DFT results

With r²SCAN+rVV10 with HSE06 band edges, we obtain for the CaF₂(111)/Bi₂Se₃O₁₀(110) interface a valence band lineup (CaF₂ measured from Bi₂Se₃O₁₀) of -1.78 eV. With r²SCAN with HSE06 band edges, we obtain for the interface between largely disordered LuY and a-ZrO₂ (remark: a learned potential made the glass; doubtful) an E_F − E_v at the interface of 4.361 eV. Calculations on the Li₂Se(110)/trigonal GeO₂(101̄1) interface with r²SCAN+rVV10 with HSE06 band edges yield a valence band lineup (Li₂Se measured from GeO₂) of 3.24 eV and a conduction band lineup (Li₂Se measured from GeO₂) of 1.48 eV. With r²SCAN+rVV10 with HSE06 band edges, we obtain for B₄C(010) covered by Ti₂GaN(101̄1) (remark: this method failed a lab check: a barrier's change between two metals on one substrate) an E_c − E_F at the interface of 2.11 eV and an E_F − E_v at the interface of 1.67 eV. Calculations on a-La₀.₇B₀.₃O₁.₂₉N₀.₁₄ on a GaN substrate with dielectric-dependent PBE0 (remark: a learned potential made the glass) yield a calculated insulator band gap of 4.902 eV. With a dielectric-dependent hybrid + SOC, we obtain for the interface of β-Al₀.₅In₀.₅GaO₃ with β-Al₀.₂₅Ga₁.₇₅O₃, strained to β-Al₀.₂₅Ga₁.₇₅O₃ (001) (remark: this method failed a lab check: barrier for holes) a valence band lineup (β-Al₀.₅In₀.₅GaO₃ measured from β-Al₀.₂₅Ga₁.₇₅O₃) of 0.206 eV. With r2SCAN, we obtain for crystalline NbRu on amorphous HfO2 with 2 O/nm² between them (remark: a learned potential made the glass) a workfunction of the detached gate metal of 4.512 eV and an unrelaxed W_sep of 3.067 J m-2. Calculations on the RbIO₃(112̄0)/Bi₂S₃(100) interface with r²SCAN+rVV10 with HSE06 band edges yield a valence band lineup (RbIO₃ measured from Bi₂S₃) of -0.69 eV. Calculations on TiSi/GaAs(001) with r2SCAN yield an interfacial energy σ of 0.95 J m-2. With r²SCAN+rVV10, we obtain for Sb₂Te₃(0001) on cubic LaAlO₃(110) an interfacial work of separation of 0.38 J m-2, a shortest interfacial contact distance of 3.21 Å and an interface dipole Δ of -0.07 eV. Calculations on P-31m CdAs2O6(10-10) on P42/nmc HfO2(001) with r²SCAN+rVV10 with HSE06 band edges yield a valence band lineup (CdAs₂O₆ measured from HfO₂) of 0.19 eV and a conduction band lineup (CdAs₂O₆ measured from HfO₂) of -1.89 eV. Calculations on ScCl₃(0001) covered by PdCoO₂(011̄2) with r²SCAN+rVV10 with HSE06 band edges (remark: this method failed a lab check: a barrier's change between two metals on one substrate) yield an E_c − E_F at the interface of 0.94 eV and an E_F − E_v at the interface of 4.21 eV. Calculations on the interface between MoRu and a-Al₂O₃ with r2SCAN (remark: a learned potential made the glass; this method failed a lab check: effective work function on HfO₂) yield an effective metal work function of 4.084 eV. With r²SCAN with HSE06 band edges, we obtain for ZrRu₂/GaN(0001) (remark: this method failed its lab check) an E_c − E_F at the interface of 0.13 eV and an E_F − E_v at the interface of 3.02 eV. With r²SCAN with HSE06 band edges, we obtain for PtCoO₂/ZnS(110) (remark: this method failed its lab check) an E_c − E_F at the interface of 2.17 eV and an E_F − E_v at the interface of 1.19 eV. With r²SCAN with hybrid band edges, we obtain for a-Tm₀.₈Ta₀.₂O₁.₇ on a 4H-SiC substrate (remark: a learned potential made the glass; 4f levels left out) a valence band lineup (4H-SiC measured from Tm₀.₈Ta₀.₂O₁.₇) of 2.32 eV. Calculations on I4/mcm Ni2B(101) on I4/mmm KrF2(101) with r²SCAN+rVV10 (remark: this method failed a lab check: work of separation) yield an interfacial work of separation of 3.15 J m-2. Calculations on monolayer WSSe (S side down) on Ag(111) with r²SCAN+rVV10 yield an unrelaxed work of adhesion of 0.647 J m-2, an interfacial spacing of 2.754 Å, a contact work function of 4.627 eV and a sheet-induced vacuum level shift of -0.926 eV. Calculations on a film of Au(111) on Sb₂O₃(100) with r²SCAN+rVV10 yield an interfacial separation of 2.42 Å. Calculations on P63/mmc Cr2AlC(0001) on Pnma BiF3(100) with r²SCAN+rVV10 yield a shortest interfacial contact distance of 1.68 Å and an interface dipole Δ of -0.71 eV. Calculations on the interface of In₀.₁₈₇₅Ga₀.₈₁₂₅As with In₀.₄₃₇₅Al₀.₅₆₂₅As₀.₄₃₇₅P₀.₅₆₂₅, strained to GaAs (001) with HSE06 + SOC yield a conduction band lineup (In₀.₄₃₇₅Al₀.₅₆₂₅As₀.₄₃₇₅P₀.₅₆₂₅ measured from In₀.₁₈₇₅Ga₀.₈₁₂₅As) of 0.375 eV, a valence band lineup (In₀.₁₈₇₅Ga₀.₈₁₂₅As measured from In₀.₄₃₇₅Al₀.₅₆₂₅As₀.₄₃₇₅P₀.₅₆₂₅) of 0.594 eV, a calculated band gap E_g of In₀.₁₈₇₅Ga₀.₈₁₂₅As of 1.035 eV and a calculated band gap E_g of In₀.₄₃₇₅Al₀.₅₆₂₅As₀.₄₃₇₅P₀.₅₆₂₅ of 2.004 eV. Calculations on HfSi/Si(001), with Sb segregated at the interface with r²SCAN with HSE06 band edges (remark: this method failed its lab check) yield an E_c − E_F at the interface of 0.34 eV and an E_F − E_v at the interface of 0.78 eV. With r2SCAN, we obtain for the interface between Nb₃Si and a-Al₂O₃ (remark: a learned potential made the glass) a workfunction of the detached gate metal of 3.748 eV and an unrelaxed W_sep of 1.813 J m-2. Calculations on C2/m Al2O3(100) on Im-3m Nb(110) with r²SCAN+rVV10 (remark: this method missed its lab check) yield an out-of-plane optical permittivity ε_∞,⊥ of the film of 3.02.